[r2SCAN] Cl_O defect in melt-quenched amorphous InGaZnO4 (quench rate: 270 K/ps), O site originally coordinated by two Ga (1.90, 2.04 Å) and two In (2.12, 2.30 Å), Fermi level at the CBM, relative to ½Cl2 and ½O2 (remark: a learned potential made the glass; not checked against measurements; one site in one model; includes a lasting rearrangement of the glass): ΔEf (charge +1) = 2.06 eV
[RPBE-D3//r²SCAN+rVV10] atomic F adsorbed on α-cristobalite SiO2(101) with 4.9 Si-H per nm², coverage of 0.61 nm⁻² (remark: not checked against measurements; at best metastable, as a reacted form is lower in r2SCAN+rVV10; a bond of the surface opens): energy of adsorption, negative when adsorption is favorable = -0.96 eV, adsorption energy relative to ½ F2 = 0.01 eV
[harmonic transition-state theory on RPBE//rev-vdW-DF2] the reaction Ti(N(CH3)2)2* → Ti(N(CH3)2)* + N(CH3)2* on N/Ti-terminated TiN(100): log₁₀ of the forward rate constant kf (s⁻¹) at 200 °C = -9.2, log₁₀ of the forward rate constant kf (s⁻¹) at 300 °C = -5.4, log₁₀ of the forward rate constant kf (s⁻¹) at 400 °C = -2.7, lg(k_rev/s⁻¹) at 300 °C, site-normalised, unit coverages = 6.6
[HSE06 on r²SCAN geometries] InP in No. 216, extrinsic stacking fault (ESF) on (111): −eΔφ across the fault, going toward the cation face (φ = electrostatic potential) = 0.038 eV
[HSE06+rVV10 on r²SCAN+rVV10 geometries] single Bi atom on freestanding InSe monolayer with one Se vacancy in the top Se layer, where the adatom comes to rest from above, 2D periodic sheet model with 63 atoms: HOMO energy referenced to vacuum at the atom-bearing face = -6.14 eV, E_LUMO − E_vac (atom side) = -5.30 eV
[r²SCAN+rVV10] t-ZrO2 (101) slab in vacuum (P42/nmc, 6 cation layers), indexed on a 3.6 × 3.6 × 5.2 Å cell, bare, doped with 1 Ge for Zr per 45 Å² cell, dopants in the second cation layer (remark: not checked against measurements): site-averaged germanium effective coordination number = 4.0, average Ge bond length = 1.802 Å, average atoms-in-molecules (AIM) charge on germanium = 2.46 e, bond-vector change averaged over bonds far from the dopants = 0.04 Å
[ωB97M-V//ωB97X-D3(BJ)] gas-phase dissociation ZrCp2Cl2⁻ → ZrCpCl2 + Cp⁻ (remark: not checked against measurements): dissociation energy at 0 K = 2.94 eV
[ωB97X-D3(BJ)] gaseous SiClBrI⁺, singlet, cation of: bromochloroiodosilyl radical: harmonic wave number ν̃ of vibration 1 of 6 in order of increasing energy = 108 cm⁻¹, harmonic wave number ν̃ of vibration 2 of 6 in order of increasing energy = 142 cm⁻¹, harmonic wave number ν̃ of vibration 3 of 6 in order of increasing energy = 205 cm⁻¹, harmonic wave number ν̃ of vibration 4 of 6 in order of increasing energy = 303 cm⁻¹, harmonic wave number ν̃ of vibration 5 of 6 in order of increasing energy = 600 cm⁻¹, harmonic wave number ν̃ of vibration 6 of 6 in order of increasing energy = 707 cm⁻¹
[harmonic transition-state theory on r²SCAN+rVV10//rev-vdW-DF2] the reaction CoH(PF3)2* → CoH(PF3)* + PF3* on Co/Si-terminated CoSi(100) (remark: the same calculation in rev-vdW-DF2 missed its lab check on barriers; the slab's lower magnetic state isn't used): log₁₀ of the forward rate constant kf (s⁻¹) at 200 °C = 2.7, log₁₀ of the forward rate constant kf (s⁻¹) at 300 °C = 4.4, log₁₀ of the forward rate constant kf (s⁻¹) at 400 °C = 5.7, lg(k_rev/s⁻¹) at 300 °C, site-normalised, unit coverages = 1.8
[r2SCAN] Σ5 (310)[001] symmetric tilt coincidence-site-lattice boundary in CsCl-type NiAl with Cl occupying the Ni site, one solute per 0.78 nm² of GB, occupying the most loosely packed Ni site (remark: not checked against measurements; the solute relaxes over 1 Å off that site): ΔE_seg from a substitutional site in bulk NiAl (negative = attractive) = -1.67 eV
[rev-vdW-DF2] elementary step C2H2_ads → 2 CH_ads at the Si-terminated tetragonal WSi2(112) surface (remark: not checked against measurements; the surface itself rearranges): reaction energy with each species adsorbed separately = -0.70 eV
[ωB97M-V//ωB97X-D3(BJ)] gaseous InMe2(NEtMe), name: (ethylmethylamido)dimethylindium: N 2p character of the orbital vacated on vertical ionization = 72 %, H 1s character of the orbital vacated on vertical ionization = 13 %, C 2p character of the orbital vacated on vertical ionization = 6 %, In 5p character of the orbital vacated on vertical ionization = 6 %, RMS radius of the orbital vacated by vertical ionization = 1.6 Å
[r²SCAN+rVV10] antipolar orthorhombic (Pbca) Hf0.5Zr0.5O2 with Ge on 9.38% of the cation sites, stress-free, one quasi-random Zr15Hf14Ge3O64 cell: V per cation = 32.85 Å^3
[r2SCAN] β-Ga2O3, erbium dopant on a gallium site, oct. Ga site, charge state 0: smallest eigenvalue of the on-site force-constant matrix of Er = 14.6 eV/Å², on-site force constant of Er along the intermediate principal axis = 20.4 eV/Å², Er self-force constant along the stiffest principal axis = 23.6 eV/Å²
[rev-vdW-DF2] H/Si(110) (H-capped everywhere but the reacting site), band of the antisymmetric Si-H stretch of SiH3 bonded to Ge (one mode per cell) at the reacting site before the step SiH3* → SiH* + H2(g) (at two bonded surface atoms (Ge-SiH3 and Ge-H)), cell area 1.3 nm² (remark: not checked against measurements): surface-normal component of the infrared intensity per cell = 0.1 km/mol
[HSE06 ΔSCF on r²SCAN+rVV10 geometries] clean β-Si3N4(10-10) surface, surface Si atom (bonded to 4 N; 0.7 Å below the surface's top heavy atom; one of 12 alike) (remark: its lab check passed, but had no case like this): Si 2p3/2 photoelectron peak position on a vacuum-referenced binding-energy scale calibrated with one experimental line = 106.97 eV, XPS chemical shift of Si 2p3/2 from the substrate component = -0.47 eV
[HSE06 ΔSCF on r²SCAN+rVV10 geometries] clean GaN(10-10), B atom (in BCl2; bonded to 2 Cl, and to N of the surface) of reacted BCl3 (split into BCl2 (on N) and Cl (on Ga)), surface coverage 1.01 nm⁻² (remark: its lab check passed, but had no case like this; other products may be lower; less sure, as electrons probably drifted into a level that the hole pulls down): B 1s core ionization energy (relative to the vacuum level of the surface with no adsorbate, calibrated using one experimental peak) = 197.68 eV
[CCSD(T)//ωB97X-D3(BJ)] dissociative attachment process e + POF3 → F⁻ + POF2 in the gas phase (remark: not checked against measurements): thermochemical threshold at 0 K = 2.78 eV
[r²SCAN+rVV10] scandium-doped wurtzite GaN (41.7% of cation sites), (0001) film, equibiaxial strain +3%, one SQS realization, cell contents Ga28Sc20N48: mean Ga charge state from Bader partitioning, positive for electron loss = 1.63 e, mean Sc charge state from Bader partitioning, positive for electron loss = 1.90 e, mean N charge state from Bader partitioning, positive for electron loss = -1.74 e
[PBE0-D3(BJ)//ωB97X-D3(BJ)] gas-phase dissociative electron attachment e⁻ + GaF3(NHMe2) → GaF2(NHMe2) + F⁻ (remark: not checked against measurements): thermochemical threshold at 0 K = 2.30 eV
[LDA] polar orthorhombic (Pca21) HfO2 with Si on 3.12% of the cation sites, stress-free, one quasi-random Hf31SiO64 cell, single domain, axis 1 the long one and 3 along the polarization as counted from fluorite (remark: not checked against measurements): elastic constant C44 = 91 GPa, elastic constant C55 = 89 GPa, elastic constant C66 = 131 GPa
[ωB97M-V/C-PCM//B3LYP-D4] the aqueous cleavage of the Si-O bond of Si(OH)3-OSiH3 (a cluster model of SiO2) by HF, 2 further explicit waters, etchant at 1 mol/L, associative path (remark: this method missed its lab check; in ωB97M-V/SMD it lies below a neighboring minimum, so is no barrier from that side): free energy of the hydrogen-transfer transition state TS2 with respect to the isolated reactants at 25 °C = 51.3 kJ/mol, TS3 free energy vs. free reactants (Si-O bond rupture, 25 °C) = 42.9 kJ/mol
[HSE06] zinc-blende Si0.5Ge0.5, defect pair of a germanium-site vacancy and an antimony dopant on a silicon site, alloy with ordered site occupancy, spin-only moment 0 μ_B at charge state -1, 1 μ_B at charge state -2 (remark: it has rearranged away from the named sites; the same atoms are lower as another defect; one vibration describes it poorly; such values missed their lab check): ħω_eff, charge state q = -1, along the -1/-2 configuration coordinate = 11 meV, Huang–Rhys factor in charge state -2, starting from the geometry of charge state -1 = 30, ħω_eff, charge state q = -2, along the -1/-2 configuration coordinate = 10 meV, full width at half maximum of the emission band at 0 K for electron capture at charge -1 = 0.05 eV
[LAK on r²SCAN geometries] amorphous indium-zinc oxide (1:3 In:Zn), In atom (bonded to 6 O at 2.13 to 2.32 Å), defect-free, melt-quenched sample 2 (remark: such values missed their lab check, which had only other elements; a learned potential made the glass): nuclear quadrupole interaction constant C_Q(¹¹⁵In) = 125 MHz